Simulation summary

SnPbMgS3 (#156); PBE0-1/3+SOC; theoretical widest gap near the Fermi level 1.334 eV; theoretical gap between filled and empty levels 1.334 eV
ZnCd4SeTe4 (#119); MS-B86bl; theoretical widest gap near the Fermi level 0.832 eV; theoretical gap between filled and empty levels 0.832 eV
In2Ge2O7 (Fd-3m), Rh substituting for Ge, 1 in 8; HSE12s (remark: doubtful); theoretical widest gap near the Fermi level 2.182 eV [experiment: undoped In2Ge2O7 (C2/m): band gap = 4.43 eV]
double perovskite WZnBa2O6, tantalum on the tungsten site (Ta_W), site fraction 1/4; WC (remark: doubtful: the moment doesn't fit the electron count, so bands are partly filled on this k-mesh); theoretical widest gap near the Fermi level 2.928 eV; theoretical gap between filled and empty levels 0.000 eV
M-fergusonite NbLuO4, palladium on the lutetium site (Pd_Lu), site fraction 1/4; HSE06 hybrid DFT; theoretical widest gap near the Fermi level 2.182 eV; theoretical gap between filled and empty levels 2.182 eV; net spin moment of the cell 1 μB; largest spin moment on one atom 0.623 μB
IrNbBa2O6 (#225); TASK; theoretical widest gap near the Fermi level 1.765 eV; theoretical gap between filled and empty levels 1.765 eV
wurtzstannite HgCu2GeS4, gallium on the mercury site (Ga_Hg), site fraction 1/4; HSE06 hybrid DFT; theoretical widest gap near the Fermi level 1.005 eV; theoretical gap between filled and empty levels 0.000 eV [experiment: undoped HgCu2GeS4 (high-temperature orthorhombic, Pmn21): band gap = 1.6 eV]
W3Se2Te4 (#187); r²SCAN+rVV10; theoretical widest gap near the Fermi level 0.462 eV; theoretical gap between filled and empty levels 0.462 eV
Ga4Al2PAs5 (Pm), neutral Ga vacancy (site 2 of 4), 24-atom cell; TASK; theoretical widest gap near the Fermi level 1.489 eV; theoretical gap between filled and empty levels 0.000 eV
Sb4SeTe5 (#8), neutral tellurium monovacancy (V_Te) (site 2 of 5), 30-site supercell; M06 (remark: doubtful); theoretical widest gap near the Fermi level 1.175 eV; theoretical gap between filled and empty levels 1.175 eV
V3Ba2O9 (#4), rhodium on the vanadium site (Rh_V) (site 2 of 3), site fraction 1/6; r²SCAN+D3(BJ)-ATM (remark: doubtful); theoretical widest gap near the Fermi level 0.892 eV
TiS3 (#11), platinum on the sulfur site (Pt_S) (site 1 of 3), site fraction 1/24; HSE06 hybrid DFT; theoretical widest gap near the Fermi level 1.218 eV; theoretical gap between filled and empty levels 1.218 eV [experiment: undoped TiS3 (P21/m): band gap = 1.3 eV]